{"formula": "InTlCuAgS4", "sg": "I-4, No. 82", "case": "on the lattice of AgCuTlInSe4", "xc": "DFT-PBEsol", "remark": "without LO-TO splitting", "ω_max(Γ) [cm-1]": 252}
{"formula": "ordered TiTa0.5Nb1.5", "sg": "Cmmm, No. 65", "xc": "DFT-r2SCAN", "average volume per atom [Å³ per atom]": 17.7}
{"formula": "HfRuIrAl", "sg": "F-43m", "case": "on the lattice of TiRuIrAl", "xc": "mTASK", "calculated band gap [eV]": 0.41}
{"formula": "ZnInScSe3", "sg": "Cmcm, No. 63", "case": "+1% biaxial strain in the (010) plane", "xc": "PET-OMAD-S (machine-learned potential)", "ΔE vs. the undeformed cell [meV atom⁻¹]": 1.201, "direction-averaged in-plane stress σip (positive for tension) [GPa]": 0.806}
{"formula": "Ni2HfLaGe2", "sg": "P-3m1, No. 164", "case": "on the lattice of LaTiNi2Ge2", "xc": "HSEsol+SOC", "density of states N(E) averaged over approximately EF ± 0.2 eV [states/eV per atom]": 0.335}
{"formula": "Al4NP3", "sg": "Amm2", "case": "+1.5% biaxial strain in the (001) plane", "xc": "DFT-PBEsol", "average volume per atom [Å³ per atom]": 17.7}
{"formula": "Ca2Pt5AuAl4", "sg": "Cmmm", "case": "-0.75% uniaxial strain along [001]", "xc": "DFT-PBEsol", "unit cell dimension a [angstrom]": 5.568, "b-axis lattice constant [angstrom]": 9.707, "lattice parameter c [angstrom]": 7.823, "volumetric mass density [g/cm^3]": 10.69, "mean nearest-neighbor separation [angstrom]": 2.634, "shortest bond length from Au to its first coordination sphere [angstrom]": 2.583}
{"formula": "ZnRh2Hf", "sg": "Fm-3m, No. 225", "xc": "rVV10", "average volume per atom [Å³ per atom]": 15.8}